Simulation summary

MS0 run on Sn2S3, substitutional antimony impurity at the sulfur site (SbS) (2-fold site) in a sheet, 1 out of 18 (remark: doubtful: it includes the strain energy of another functional's geometry) finished: substitution energy = 1.52 eV
AM05 run on Zr2S (P63/mmc, #194), substitutional tin impurity at the zirconium site (SnZr), 1 out of 16 (remark: doubtful: it includes the strain energy of another functional's geometry) finished: substitution energy = 0.79 eV
rev-vdW-DF2 run on Y4O (Pm-3m), Hf substituting for Y (12-fold site), 1 in 32 (remark: doubtful: it includes the strain energy of another functional's geometry) finished: substitution energy = 0.11 eV
r²SCAN+D3(BJ) run on BaSb2B2O7 (R32), As substituting for Sb, 1 in 8 finished: substitution energy = -0.05 eV
PBEsol run on Sn2SiGe3 (P1, #1), substitutional antimony impurity at the germanium site (SbGe) (site 3 of 6), 1 out of 12 (remark: doubtful) finished: substitution energy = 0.42 eV
r²SCAN run on Y4PtIn3 (P4/mmm), Ag substituting for Pt, 1 in 4 (remark: doubtful) finished: substitution energy = 1.73 eV
r²SCAN run on Ga4CuAg (P4/mmm, #123), substitutional magnesium impurity at the silver site (MgAg), 1 out of 4 finished: substitution energy = 0.23 eV
rSCAN run on MnMoWV (F-43m, #216), substitutional titanium impurity at the vanadium site (Ti_V), 1 out of 8 (remark: doubtful: it includes the strain energy of another functional's geometry) finished: substitution energy = -1.36 eV
HSE06+D3(BJ) run on MoNbS3Se (P1, #1), substitutional iodine impurity at the selenium site (ISe), 1 out of 6 finished: substitution energy = -0.25 eV
PET-OMAD-S (machine-learned potential) run on Y4As3Te (P63/mmc), Cl substituting for Te, 1 in 6 finished: substitution energy = 0.23 eV
MS0 run on CrMo2NbN4 (P3m1, #156), substitutional oxygen impurity at the nitrogen site (ON) (next to 6 Mo), 1 out of 16 (remark: doubtful: it includes the strain energy of another functional's geometry) finished: substitution energy = -0.70 eV
PET-OMat-S (machine-learned potential) run on CuLaO3 (R-3c, #167), substitutional magnesium impurity at the lanthanum site (MgLa), 1 out of 8 finished: substitution energy = 4.82 eV